HSE06 run on C on Te's site beside a vacancy of Te across the layer in free-standing monolayer 2H-MoTe2 (remark: such sites, shapes and spins missed their lab check) finished: distance from the C atom to its nearest neighbour, Mo (charge -1) = 1.97 Å, Bader charge of the C atom (charge -1) = -1.22 e, distance from the C atom to its nearest neighbour, Mo (charge -2) = 1.98 Å, Bader charge of the C atom (charge -2) = -1.21 e